Calculated properties

Formula; Space group; Case; Theory; Calculated smallest direct gap [eV]
Y₂MoO₆; Aea2, orthorhombic; fixed Bi₂MoO₆ cell; optB88-vdW; 2.811